Computed values

Formula & Space group & Case & Method & Remark & Result \\
\hline
aqueous complexation reaction [Au(H2O)2]⁺ + Br⁻ = [AuBr(H2O)]⁰ + H2O & - & - & ωB97M-V/SMD//B3LYP-D4 with no outer waters & this method missed its lab check; the method's mean absolute error on like measurements is 9.3 log units & log stability constant (log₁₀ K) at 25 °C 18.5; standard free energy of reaction (ΔG°_r, 25 °C) -105.4 kJ mol⁻¹ \\
a-In–Ga–Zn–O with cation ratio In:Ga:Zn = 1:4:1 & - & O atom (bonded to 1 In and 2 Ga; 2.71 Å from the defect) at an O vacancy (charge +2; the missing O was bonded to 1 In and 2 Ga; nearest metals Ga at 2.6 Å, In at 2.6 Å, Ga at 2.8 Å, Ga at 3.0 Å and Ga at 3.2 Å) & DFT-r2SCAN & not checked against measurements; a learned potential made the glass; without the cell's charged background, about 0.2 eV higher per unit of positive charge; with the core hole its sign may differ & initial-state chemical shift of the O 1s binding energy from its mean in the defect-free film 0.73 eV; initial-state ΔBE(O 1s) vs. the same atom without the defect 0.42 eV \\
amorphous In-Zn oxide (In:Zn = 2:1) & - & Zn atom (bonded to 4 O at 1.95 to 2.16 Å), defect-free, quenched sample 8 & HSE06 on r2SCAN geometries & such values missed their lab check; a learned potential made the glass & C_Q(⁶⁷Zn) -24.5 MHz \\
4H-silicon carbide & - & C_i-C_i, 4H polytype, charge +1, Cs symmetry, local vibrational mode: the 3rd highest of 4, shared by the defect's C and C & PBEsol at r2SCAN's lattice & - & harmonic frequency 1198 cm^-1 \\
amorphous In-Ga-Zn oxide (In:Ga:Zn = 5:1:6) & - & Zn atom (bonded to 5 O; to 4 O without the defect; 2.73 Å from the defect) at an O vacancy holding two H (charge +2; as one H on metal and a hydroxyl; the missing O was bonded to 1 In and 2 Zn; nearest metals Zn at 1.9 Å, Zn at 2.0 Å, In at 2.2 Å, Zn at 2.7 Å and Zn at 3.1 Å) & DFT-r2SCAN & such values missed their lab check; a learned potential made the glass & C_Q(⁶⁷Zn) 15.4 MHz; EFG asymmetry parameter η 0.23 \\
rhombohedral indium gallium zinc oxide & R3m, rhombohedral & Fe_Zn defect, ordered model, charge +1, 5 unpaired electrons, no free-carrier scattering, 1e20 defects/cm³ & r2SCAN + T-matrix and Boltzmann transport & this method missed its lab check on dopants that give free carriers; leaves out scattering by the defect's spin or reorientation; the real, disordered material conducts heat much less well & average inverse relaxation time for phonon-defect scattering at 1.5 THz (mass term only) 0.012 ns⁻¹ \\
reaction HI* → H* + I* on Ru(0001) precovered with 1.9 (EtCp) per nm² & - & 1.59 nm² cell & RPBE//rev-vdW-DF2 & any barrier to entering the layer is left out & energy of the activated complex relative to the reactant in the gas phase 0.60 eV \\
pristine (110) facet of InP & - & reaction Zn(C2H5)2(g) → ZnC2H5* + C2H5* (dissociative adsorption; ZnC2H5 goes to the P atom and C2H5 to the In atom) at two top atoms that face each other across a trough (bare In and bare P), 1.47 nm² cell & HSE06-D3(BJ)//r2SCAN+rVV10 & not checked against measurements & energy of adsorption of the unreacted species (exothermic taken as negative) -1.26 eV; product energy relative to the isolated reactants -1.24 eV \\